DFT results

- amorphous SiO2 with 4.1×10¹⁴ OH/cm², pentanenitrile adsorbed, 1.45 nm² cell, gas at 10 Pa: transition-state theory on HSE06-D3(BJ)//r2SCAN+rVV10 (remark: not checked against measurements; one patch of a glass that a learned potential made; the slab has a lower form) log₁₀ of the equilibrium fractional surface coverage of the undissociated molecule at 250 °C, reactions excluded -2.1
- clean (110) surface of tungsten, (cyclopentadienyl)tris(dimethylamido)hafnium adsorbed on a full inhibitor layer of benzotriazole (bound by benzotriazole → C6H5N3*; 2.0 per nm²), less one molecule per cell,, 1.48 nm² cell, gas at 10 Pa: transition-state theory on r2SCAN+rVV10 (remark: not checked against measurements; with estimated vibrations) log₁₀ of the equilibrium fractional surface coverage of the undissociated molecule at 250 °C, reactions excluded 0.0
- TiN(111) terminated by a full O overlayer where the next N plane would sit, with one H per three O, tricarbonyl(trimethylenemethane)ruthenium adsorbed on a full inhibitor layer of trimethoxy(propyl)silane (bound by Si(nPr)(OMe)3 + H* → SiC5H13O2* + CH4O; 1.8 per nm²), 1.62 nm² cell, gas at 10 Pa: transition-state theory on r2SCAN+rVV10 (remark: not checked against measurements; with estimated vibrations) log₁₀ of the equilibrium fractional surface coverage of the undissociated molecule at 250 °C, reactions excluded -8.3
- amorphous Al2O3 with 7.2×10¹⁴ OH/cm², tricarbonyl(2,3-dimethylbutadiene)ruthenium adsorbed, 1.11 nm² cell, gas at 10 Pa: transition-state theory on HSE06-D3(BJ)//r2SCAN+rVV10 (remark: not checked against measurements; one patch of a glass that a learned potential made; the slab has a lower form) log₁₀ of the equilibrium fractional surface coverage of the undissociated molecule at 250 °C, reactions excluded -5.1
- non-crystalline Si3N4 with 4.3 surface NH2 and 4.3 surface NH per square nanometer, tris(cyclopentadienyl)lanthanum adsorbed, 1.16 nm² cell, gas at 10 Pa: transition-state theory on optB88-vdW//r2SCAN+rVV10 (remark: not checked against measurements; one patch of a glass that a learned potential made; the slab has a lower form) log₁₀ of the equilibrium fractional surface coverage of the undissociated molecule at 250 °C, reactions excluded 0.0
- monoclinic ZrO2(-111), hydroxylated (4.5 bridging OH per nm²), MoO2Cl2 adsorbed on a full inhibitor layer of acetic acid (bound by AcOH + OH* → C2H3O2* + H2O; 4.5 per nm²), less one molecule per cell,, 1.33 nm² cell, gas at 10 Pa: transition-state theory on HSE06-D3(BJ)//r2SCAN+rVV10 (remark: not checked against measurements; with estimated vibrations) log₁₀ of the equilibrium fractional surface coverage of the undissociated molecule at 400 °C, reactions excluded 0.0
- clean (111) surface of platinum, MoCl5 adsorbed on a full inhibitor layer of ethanol (bound by EtOH → C2H5O* + ½ H2; 4.2 per nm²), 1.67 nm² cell, gas at 10 Pa: transition-state theory on r2SCAN+rVV10 (remark: not checked against measurements; the reference layer relaxed to a lower form; with estimated vibrations) log₁₀ of the equilibrium fractional surface coverage of the undissociated molecule at 400 °C, reactions excluded -3.5
- amorphous HfO2 with 6.7×10¹⁴ OH/cm², MoO2Cl2 adsorbed on a full inhibitor layer of butanethiol (bound by BuSH + OH* → C4H9S* + H2O; 3.3 per nm²), 1.19 nm² cell, gas at 10 Pa: transition-state theory on rev-vdW-DF2//r2SCAN+rVV10 (remark: not checked against measurements; one patch of a glass that a learned potential made; with estimated vibrations) log₁₀ of the equilibrium fractional surface coverage of the undissociated molecule at 400 °C, reactions excluded -6.4
- clean (111) surface of copper, bis(cyclopentadienyl)ruthenium adsorbed on a full inhibitor layer of acetic acid (bound by AcOH → C2H3O2* + ½ H2; 6.7 per nm²), less one molecule per cell,, 1.48 nm² cell, gas at 10 Pa: transition-state theory on optB88-vdW//r2SCAN+rVV10 (remark: not checked against measurements; with estimated vibrations) log₁₀ of the equilibrium fractional surface coverage of the undissociated molecule at 250 °C, reactions excluded -6.1
- clean (110) surface of molybdenum, MoO2Cl2 adsorbed on a full inhibitor layer of CF3COOH (bound by CF3COOH → C2OF3* + O* + ½ H2; 3.9 per nm²), less one molecule per cell,, 1.54 nm² cell, gas at 10 Pa: transition-state theory on rev-vdW-DF2//r2SCAN+rVV10 (remark: not checked against measurements; with estimated vibrations) log₁₀ of the equilibrium fractional surface coverage of the undissociated molecule at 400 °C, reactions excluded -0.9
- amorphous Ta2O5 with 4.7×10¹⁴ OH/cm², H2O adsorbed on a full inhibitor layer of acetylacetone (enol) (bound by Hacac + OH* → C5H7O2* + H2O; 3.1 per nm²), 1.27 nm² cell, gas at 10 Pa: transition-state theory on rev-vdW-DF2//r2SCAN+rVV10 (remark: r2SCAN+rVV10 missed its lab check on layers' densities and losses; one patch of a glass that a learned potential made; the slab has a lower form) log₁₀ of the equilibrium fractional surface coverage of the undissociated molecule at 250 °C, reactions excluded -7.0
- clean (0001) surface of ruthenium, (dimethylamino)dimethyl(3,3,3-trifluoropropyl)silane adsorbed, 1.01 nm² cell, gas at 10 Pa: transition-state theory on rev-vdW-DF2//r2SCAN+rVV10 (remark: this method missed its lab check on desorption) log₁₀ of the equilibrium fractional surface coverage of the undissociated molecule at 250 °C, reactions excluded -4.1